Calculated properties

Compound & Space group & System & Functional & Result \\
\hline
Nb$_{2}$S$_{6}$W & P$\bar{6}$m2 & 2 GPa & PBEsol+DMFT & largest lasting moment of a d shell in the paramagnet 0.218 μB; largest instantaneous moment of a d shell 1.689 μB; mass enhancement of the quasiparticles 1.130 \\
AlAs$_{3}$GaIn & I4mm & - & PET-MAD-S 1.6 (machine-learned potential) & bulk modulus 71 GPa \\
Ag$_{2}$Cl$_{6}$Sn & R$\bar{3}$ & - & mTASK & mean electron mass 1.45 electron masses \\
Cu4P3S4 & P-1 & -0.8% biaxial strain in the (001) plane & HSE06 hybrid DFT & computed band gap 2.0 eV \\
Ca2TiBiO6 & R3 & - & r2SCAN meta-GGA & volume 13 Å³ per atom \\
C$_{4}$H$_{8}$N$_{10}$S$_{8}$ & P$\bar{1}$ & - & rVV10 & lowest optical phonon at the zone centre (negative if imaginary) 32.93 cm⁻¹ \\
CoCuNiTi & F$\bar{4}$3m & using the TiCoCuAl cell parameters & PBEsol+DMFT & largest lasting moment of a d shell in the paramagnet 0.621 μB; largest instantaneous moment of a d shell 1.633 μB; mass enhancement of the quasiparticles 1.806 \\
NiRhF6 & P312 & - & PET-OMat-S (machine-learned potential) & volume 12 Å³ per atom \\